Computed values

## K2NiO2 (potassium nickel oxide), thin film exposing the (110) face, roughly 11 Å in thickness, outermost Ni sites occupied by Co
DFT (PBEsol) results
calculated band-gap energy: 0.27 eV

## Sc4As3S in Cmmm, orthorhombic, neutral S-on-As antisite defect (S_As) (site 1 of 2), relative to the pure elements, supercell of 32 atoms
optB88-vdW results
remark: doubtful: it includes the strain energy of another functional's geometry
E_f: -1.38 eV